Calculated properties

Task: estimate the r2SCAN result for titanium niobium tantalum carbide (TiNb2TaC4) (space group P2/m) (+3.6% uniaxial deformation along [010]).
Answer: softest optical mode frequency at q = 0 (negative if unstable) 109.7 cm-1

Q: What does optB88-vdW give for intermetallic RuPt (space group P-6m2) (biaxially strained by +1.5% in the (11-20) plane)?
A: The average DOS within approximately ±0.2 eV of the Fermi level is 1.531 states/eV per atom, the average band velocity magnitude at EF is 3.379 10⁵ m/s, the strain-induced change in total energy is 8.953 meV atom⁻¹ and the avg. in-plane stress (+ = tension) is 6.188 GPa.